First-principles data

## α-cristobalite SiO₂(101) with 4.9 Q³ silanols/nm², C atom (in C4H10AlO4; bonded to 3 H and C; one of 2 alike) of the adsorbed product of the step O-AlMe(OiPr)* + O3 → O-AlMe(OCMe2-OOOH)* (earlier: AlMe2(OiPr) monomer binds at O-H and loses Me as CH4), adsorbate coverage of 0.61 per nm²
r2SCAN+rVV10 results
remark: the product may have lower forms
r(C-H): 1.09 Å
internuclear distance of the carbon-carbon bond: 1.52 Å
z − z(top heavy atom of the adsorbate-free surface): 3.6 Å